First-principles data

* gaseous MnI: PBE0-D3(BJ) energy of the broken-symmetry quintet relative to the septet 63.0 kJ/mol
* gaseous MnCl: PBE0-D3(BJ) energy of the broken-symmetry quintet relative to the septet 63.2 kJ/mol
* gaseous MnBr: ωB97M(2)//PBE0-D3(BJ) energy of the broken-symmetry quintet relative to the septet 52.2 kJ/mol